{"compound": "silver selenate (001) surface", "space_group": "Fddd, #70", "system": "12.5 Å slab", "method": "hybrid DFT (HSE06)", "calculated bandgap energy [eV]": 2.58}